## alpha-alumina (R-3c, #167), substitutional Sb impurity at the Al site, charge -2, Sb relaxed off the site, no free-carrier scattering, 1e20 defects/cm³
r2SCAN + T-matrix and Boltzmann transport results
remark: this method missed its lab check on dopants that give free carriers; the defect's scattering is probably a little low; the change in the bonds probably reaches beyond the atoms calculated
avg. phonon-defect relaxation rate 1/τ_def (f = 2 THz): 4.3 ns⁻¹
avg. phonon-defect relaxation rate 1/τ_def (f = 3 THz): 44 ns⁻¹
avg. phonon-defect relaxation rate 1/τ_def (f = 4 THz): 540 ns⁻¹
avg. phonon-defect relaxation rate 1/τ_def (f = 6 THz): 310 ns⁻¹
avg. phonon-defect relaxation rate 1/τ_def (f = 8 THz): 250 ns⁻¹
avg. phonon-defect relaxation rate 1/τ_def (f = 12 THz): 290 ns⁻¹

## cubic BAs (F-43m), Zn on B's site, charge -1, no free-carrier scattering, 1e20 defects/cm³
HSE06 (partly with r2SCAN force constants) + T-matrix and Boltzmann transport results
remark: the same calculation in r2SCAN missed its lab check on dopants that give free carriers
avg. phonon-defect relaxation rate 1/τ_def (f = 1.5 THz): 0.33 ns⁻¹
avg. phonon-defect relaxation rate 1/τ_def (f = 2 THz): 1.4 ns⁻¹
avg. phonon-defect relaxation rate 1/τ_def (f = 3 THz): 40 ns⁻¹
avg. phonon-defect relaxation rate 1/τ_def (f = 4 THz): 110 ns⁻¹
avg. phonon-defect relaxation rate 1/τ_def (f = 6 THz): 64 ns⁻¹
avg. phonon-defect relaxation rate 1/τ_def (f = 8 THz): 40 ns⁻¹

## bixbyite indium oxide (Ia-3, #206), substitutional Ca impurity at the In site, C2-symmetric In site, charge -1, no free-carrier scattering, 1e20 defects/cm³
r2SCAN + T-matrix and Boltzmann transport results
remark: this method missed its lab check on dopants that give free carriers; the defect's scattering is probably a little low
avg. phonon-defect relaxation rate 1/τ_def (f = 0.5 THz): 0.010 ns⁻¹
avg. phonon-defect relaxation rate 1/τ_def (f = 1 THz): 0.15 ns⁻¹
avg. phonon-defect relaxation rate 1/τ_def (f = 1.5 THz): 0.69 ns⁻¹
avg. phonon-defect relaxation rate 1/τ_def (f = 2 THz): 2.1 ns⁻¹
avg. phonon-defect relaxation rate 1/τ_def (f = 3 THz): 7.7 ns⁻¹
avg. phonon-defect relaxation rate 1/τ_def (f = 4 THz): 30 ns⁻¹

## zinc-blende BP (F-43m), interstitial Cu, charge +1, no free-carrier scattering, 1e20 defects/cm³
r2SCAN + T-matrix and Boltzmann transport results
remark: this method missed its lab check on dopants that give free carriers
avg. phonon-defect relaxation rate 1/τ_def (f = 1.5 THz): 0.26 ns⁻¹
avg. phonon-defect relaxation rate 1/τ_def (f = 2 THz): 1.2 ns⁻¹
avg. phonon-defect relaxation rate 1/τ_def (f = 3 THz): 27 ns⁻¹
avg. phonon-defect relaxation rate 1/τ_def (f = 4 THz): 520 ns⁻¹
avg. phonon-defect relaxation rate 1/τ_def (f = 6 THz): 35 ns⁻¹
avg. phonon-defect relaxation rate 1/τ_def (f = 8 THz): 48 ns⁻¹

## magnesium oxide (MgO), substitutional Gd impurity at the Mg site, charge +1, no free-carrier scattering, 1e20 defects/cm³
r2SCAN + T-matrix and Boltzmann transport results
remark: this method missed its lab check on dopants that give free carriers; the defect's scattering is probably a little low
avg. phonon-defect relaxation rate 1/τ_def (f = 2 THz): 3.8 ns⁻¹
avg. phonon-defect relaxation rate 1/τ_def (f = 3 THz): 49 ns⁻¹
avg. phonon-defect relaxation rate 1/τ_def (f = 4 THz): 450 ns⁻¹
avg. phonon-defect relaxation rate 1/τ_def (f = 6 THz): 91 ns⁻¹
avg. phonon-defect relaxation rate 1/τ_def (f = 8 THz): 100 ns⁻¹
avg. phonon-defect relaxation rate 1/τ_def (f = 12 THz): 200 ns⁻¹

## zinc-blende Ge0.5Si0.5 (F-43m, #216), substitutional In impurity at the Si site, ordered model, charge -1, no free-carrier scattering, 1e20 defects/cm³
PBEsol (partly with r2SCAN force constants) + T-matrix and Boltzmann transport results
remark: the same calculation in r2SCAN missed its lab check on dopants that give free carriers; the real, disordered material conducts heat much less well
avg. phonon-defect relaxation rate 1/τ_def (f = 0.5 THz): 0.027 ns⁻¹
avg. phonon-defect relaxation rate 1/τ_def (f = 1 THz): 0.72 ns⁻¹
avg. phonon-defect relaxation rate 1/τ_def (f = 1.5 THz): 19 ns⁻¹
avg. phonon-defect relaxation rate 1/τ_def (f = 2 THz): 120 ns⁻¹
avg. phonon-defect relaxation rate 1/τ_def (f = 3 THz): 61 ns⁻¹
avg. phonon-defect relaxation rate 1/τ_def (f = 4 THz): 54 ns⁻¹

## silicon (Si), H interstitial, charge +1, no free-carrier scattering, 1e20 defects/cm³
PBEsol (partly with r2SCAN force constants) + T-matrix and Boltzmann transport results
remark: the same calculation in r2SCAN missed its lab check on dopants that give free carriers; rough, as an atom is too loosely held to be harmonic; rough, as it relaxed to another structure than r2SCAN's; that move may be an artifact of one k-point; rough, as its distortion may be an artifact of one k-point
avg. phonon-defect relaxation rate 1/τ_def (f = 1 THz): 0.040 ns⁻¹
avg. phonon-defect relaxation rate 1/τ_def (f = 1.5 THz): 0.24 ns⁻¹
avg. phonon-defect relaxation rate 1/τ_def (f = 2 THz): 1.1 ns⁻¹
avg. phonon-defect relaxation rate 1/τ_def (f = 3 THz): 78 ns⁻¹
avg. phonon-defect relaxation rate 1/τ_def (f = 4 THz): 52 ns⁻¹
avg. phonon-defect relaxation rate 1/τ_def (f = 6 THz): 45 ns⁻¹

## 4H-silicon carbide, substitutional F impurity at the C site, 4H polytype, hexagonal (h) C site, neutral, 1 unpaired electron, F relaxed off the site, 1e20 defects/cm³
HSE06 (partly with r2SCAN force constants) + T-matrix and Boltzmann transport results
remark: the same calculation in r2SCAN missed its lab check; leaves out scattering by the defect's spin or reorientation; from a small supercell, whose images affect the defect strongly; rough, as a distortion around the defect is nearly unstable
avg. phonon-defect relaxation rate 1/τ_def (f = 2 THz): 1.1 ns⁻¹
avg. phonon-defect relaxation rate 1/τ_def (f = 3 THz): 13 ns⁻¹
avg. phonon-defect relaxation rate 1/τ_def (f = 4 THz): 230 ns⁻¹
avg. phonon-defect relaxation rate 1/τ_def (f = 6 THz): 120 ns⁻¹
avg. phonon-defect relaxation rate 1/τ_def (f = 8 THz): 150 ns⁻¹
avg. phonon-defect relaxation rate 1/τ_def (f = 12 THz): 110 ns⁻¹

## wurtzite GaN (P63mc), Sn on Ga's site, charge +1, no free-carrier scattering, 1e20 defects/cm³
r2SCAN + T-matrix and Boltzmann transport results
remark: this method missed its lab check on dopants that give free carriers; the defect's scattering is probably a little low
avg. phonon-defect relaxation rate 1/τ_def (f = 1 THz): 0.031 ns⁻¹
avg. phonon-defect relaxation rate 1/τ_def (f = 1.5 THz): 0.19 ns⁻¹
avg. phonon-defect relaxation rate 1/τ_def (f = 2 THz): 0.75 ns⁻¹
avg. phonon-defect relaxation rate 1/τ_def (f = 3 THz): 8.7 ns⁻¹
avg. phonon-defect relaxation rate 1/τ_def (f = 4 THz): 68 ns⁻¹
avg. phonon-defect relaxation rate 1/τ_def (f = 6 THz): 24 ns⁻¹

## indium gallium zinc oxide (ZnInGaO4) (R3m, #160), substitutional Na impurity at the Ga site, ordered model, charge -2, no free-carrier scattering, 1e20 defects/cm³
HSE06 (partly with r2SCAN force constants) + T-matrix and Boltzmann transport results
remark: the same calculation in r2SCAN missed its lab check on dopants that give free carriers; the defect's scattering is probably a little low; the real, disordered material conducts heat much less well
avg. phonon-defect relaxation rate 1/τ_def (f = 0.5 THz): 0.025 ns⁻¹
avg. phonon-defect relaxation rate 1/τ_def (f = 1 THz): 0.36 ns⁻¹
avg. phonon-defect relaxation rate 1/τ_def (f = 1.5 THz): 1.7 ns⁻¹
avg. phonon-defect relaxation rate 1/τ_def (f = 2 THz): 7.4 ns⁻¹
avg. phonon-defect relaxation rate 1/τ_def (f = 3 THz): 48 ns⁻¹
avg. phonon-defect relaxation rate 1/τ_def (f = 4 THz): 43 ns⁻¹

## alpha-Ga2O3 (R-3c), interstitial Li, charge +1, no free-carrier scattering, 1e20 defects/cm³
r2SCAN + T-matrix and Boltzmann transport results
remark: this method missed its lab check on dopants that give free carriers; the defect's scattering is probably a little low
avg. phonon-defect relaxation rate 1/τ_def (f = 1.5 THz): 0.50 ns⁻¹
avg. phonon-defect relaxation rate 1/τ_def (f = 2 THz): 1.6 ns⁻¹
avg. phonon-defect relaxation rate 1/τ_def (f = 3 THz): 13 ns⁻¹
avg. phonon-defect relaxation rate 1/τ_def (f = 4 THz): 61 ns⁻¹
avg. phonon-defect relaxation rate 1/τ_def (f = 6 THz): 53 ns⁻¹
avg. phonon-defect relaxation rate 1/τ_def (f = 8 THz): 99 ns⁻¹

## aluminum nitride (AlN), substitutional Na impurity at the Al site, charge -2, no free-carrier scattering, 1e20 defects/cm³
r2SCAN + T-matrix and Boltzmann transport results
remark: this method missed its lab check on dopants that give free carriers; the defect's scattering is probably a little low
avg. phonon-defect relaxation rate 1/τ_def (f = 2 THz): 0.50 ns⁻¹
avg. phonon-defect relaxation rate 1/τ_def (f = 3 THz): 2.8 ns⁻¹
avg. phonon-defect relaxation rate 1/τ_def (f = 4 THz): 12 ns⁻¹
avg. phonon-defect relaxation rate 1/τ_def (f = 6 THz): 180 ns⁻¹
avg. phonon-defect relaxation rate 1/τ_def (f = 8 THz): 110 ns⁻¹
avg. phonon-defect relaxation rate 1/τ_def (f = 12 THz): 100 ns⁻¹